First-principles data

We ran PBEsol on randomly placed interstitial O atoms in Ni2Al3 (P-3m1) (6.0 per 100 lattice sites, begun on the site that a DFT search chose) (remark: the interstitials may not be on their most stable site; many interstitials left their starting site; not fully relaxed) and found that its density of states at the Fermi level is 0.26 states/(eV atom).
We ran PBEsol on rescaled r2SCAN geometries on a free-standing 0.76 nm diameter [001] nanowire of PtSi (Pnma) (18 atoms per repeat, as Pt9Si9) (remark: partly reconstructed from the ideal cut) and found that its Fermi-level density of states D(EF) after broadening (EF lying in the energy gap) is 0.125 states/(eV atom).
We ran LDA on PBEsol geometries on randomly placed interstitial N atoms in CuAl2 (I4/mcm) (11.9 per 100 lattice sites) (remark: a cell changed shape, which a film might not allow) and found that its density of states at the Fermi level is 0.27 states/(eV atom).
When a free-standing 0.47 nm diameter [111] nanowire of W (Im-3m) (3 atoms per repeat) is calculated with r2SCAN (remark: magnetic here, unlike the bulk, perhaps spuriously; functionals differ widely on its moments; another spin state competes), the density of states at the Fermi level is 0.916 states/(eV atom).
We ran LDA on PBEsol geometries on a random distribution of scandium vacancies in scandium trialuminide (Pm-3m) (c = 2.9/100 per lattice site, or 12% relative to Sc sites only) and found that its density of states at the Fermi level is 0.33 states/(eV atom).
When a free-standing 0.42 nm thick (111) film of RuSi (Pm-3m) (5 atomic layers, both faces Si-terminated) is calculated with r2SCAN, the density of states at the Fermi level is 0.466 states/(eV atom).
We ran r2SCAN on rescaled PBEsol geometries on a free-standing 2.4 nm thick (110) film of CoAl (Pm-3m) (12 atomic layers) and found that its density of states at the Fermi level is 0.355 states/(eV atom).
When a free-standing [100] NW (diameter 1.47 nm) of ruthenium monoaluminide (Pm-3m) (modeled as a periodic Al19Ru19 cell of 38 atoms) is calculated with RPBE on rescaled r2SCAN geometries (remark: functionals differ widely on its moments; another spin state competes), the density of states at the Fermi level is 1.03 states/(eV atom).
We ran LDA on PBEsol geometries on Ir randomly substituted for Si in iridium monosilicide (Pnma) (c = 3.0/100 per lattice site, or 6% relative to Si sites only) (remark: a cell changed shape, which a film might not allow) and found that its density of states at the Fermi level is 0.39 states/(eV atom).
We ran RPBE on rescaled r2SCAN geometries on a free-standing 1.11 nm thick (0001) film of MoP (P-6m2) (7 atomic layers, both faces Mo-terminated, with 5.5 N atoms/nm² adsorbed in an ordered layer on the top face) and found that its electronic density of states D(EF) per atom of the conducting material is 0.751 states/(eV atom).
We ran r2SCAN on PBEsol geometries on atomic site-swapping disorder in tungsten silicide (I4/mmm) (LRO parameter 0.50, ordered = 1, random = 0) (remark: the lattice partly rebuilt itself on relaxing; a cell changed shape, which a film might not allow) and found that its density of states at the Fermi level is 0.32 states/(eV atom) and its E − E_perfect per atom is 0.458 eV per atom.
We ran r2SCAN on PBEsol geometries on a random distribution of nitrogen vacancies in zirconium(III) nitride (Fm-3m) (c = 5.8/100 per lattice site, or 12% relative to N sites only) and found that its density of states at the Fermi level is 0.34 states/(eV atom).
When a random distribution of silicon vacancies in nickel monosilicide (Pnma) (c = 6.2/100 per lattice site, or 12% relative to Si sites only) is calculated with r2SCAN on PBEsol geometries (remark: many defects may have changed form on relaxing; a cell changed shape, which a film might not allow), the density of states at the Fermi level is 0.30 states/(eV atom).
We ran RPBE on rescaled r2SCAN geometries on a self-supporting film (orientation (001), thickness 1.77 nm) of niobium monoarsenide (I41md) (asymmetric slab of 12 atomic layers, ordered H adlayer (8.3 atoms/nm²) on the Nb-terminated top surface) (remark: functionals differ widely on its moments) and found that its electronic density of states D(EF) per atom of the conducting material is 0.443 states/(eV atom).
When a free-standing 1.07 nm thick (111) film of NiAl (Pm-3m) (13 atomic layers, both faces Al-terminated, with 7.1 O atoms/nm² adsorbed in an ordered layer on the top face) is calculated with RPBE on rescaled r2SCAN geometries, the electronic density of states D(EF) per atom of the conducting material is 0.276 states/(eV atom).
When a-RhSi (quenched from the melt) is calculated with PBEsol (remark: not fully relaxed; a learned potential made the glass), the N(EF) is 0.33 states/(eV atom) and the energy above the Pnma crystal is 0.222 eV/atom.
When a free-standing 0.7 nm thick (110) film of Ta (Im-3m) (3 atomic layers, with 6.5 N atoms/nm² adsorbed in an ordered layer on the top face) is calculated with RPBE on rescaled r2SCAN geometries, the electronic density of states D(EF) per atom of the conducting material is 1.26 states/(eV atom).
We ran LDA on PBEsol geometries on randomly placed interstitial C atoms in Cu (Fm-3m) (2.9 per 100 lattice sites) and found that its density of states at the Fermi level is 0.31 states/(eV atom).
When a free-standing 1.05 nm thick (110) film of RhAl (Pm-3m) (5 atomic layers, with 8 N atoms/nm² adsorbed in an ordered layer on the top face) is calculated with r2SCAN (remark: magnetic here, unlike the bulk, perhaps spuriously; functionals differ widely on its moments; the adsorbed layer is unstable against desorbing as molecules), the electronic density of states D(EF) per atom of the conducting material is 0.321 states/(eV atom).
When a self-supporting film (orientation (100), thickness 1.42 nm) of molybdenum (Im-3m) (9 monolayers) is calculated with r2SCAN, the density of states at the Fermi level is 0.856 states/(eV atom).
We ran r2SCAN on a free-standing 1.11 nm thick (111) film of Ir (Fm-3m) (5 atomic layers) (remark: its moments are unsure) and found that its density of states at the Fermi level is 1.01 states/(eV atom).
We ran LDA on PBEsol geometries on atomic site-swapping disorder in titanium disilicide (Cmcm) (LRO parameter 0.50, ordered = 1, random = 0) (remark: the lattice partly rebuilt itself on relaxing; a cell changed shape, which a film might not allow) and found that its density of states at the Fermi level is 0.51 states/(eV atom) and its E − E_perfect per atom is 0.310 eV per atom.
We ran PBEsol on randomly placed interstitial N atoms in Ru (P63/mmc) (12.0 per 100 lattice sites) and found that its density of states at the Fermi level is 0.88 states/(eV atom).
When O atoms randomly occupying interstitial sites in IrAl (Pm-3m) (concentration of 2.8 per 100 host sites) is calculated with r2SCAN on PBEsol geometries, the density of states at the Fermi level is 0.22 states/(eV atom).